Calculated properties

Q: What does r²SCAN+rVV10 give for a parallel-plate capacitor of wurtzite-type AlN(0001) with both Al(111) plates grounded (8 cation planes thick, fcc Al strained to fit the film, abrupt single-domain model, polarized from bottom to top, with one N vacancy in the layer of cation plane 4 from the bottom, one per 58 Å², neutral cell) (remark: not checked against measurements; an electrode reconstructed)?
A: The minimum vacancy–aluminum separation after structural relaxation is 1.91 angstrom.